Formula	Space group	System	Method	Remark	Result
Ta2NbVO10	Pm	nitrogen substituting for oxygen (site 2 of 10), 10% N	PW91	doubtful: the moment doesn't fit the electron count, so bands are partly filled on this k-mesh	theoretical widest gap near the Fermi level 0.209 eV; theoretical gap between filled and empty levels 0.000 eV
Pb3S2Se (11-20) surface	P-3m1	6.3 Å film	DFT-PBEsol	-	work function 4.24 eV
LaIrSi3	I4mm	-	DFT-PBEsol	-	density of states within about 0.4 eV of the Fermi level 0.320 states/eV per atom
tetragonal HfO2 (100) surface	-	7.1 Å film	DFT-PBEsol	-	mean distance to the nearest neighbour 1.995 Å; distance between the film's outermost nuclei 5.611 Å; shortest distance between two atoms 1.980 Å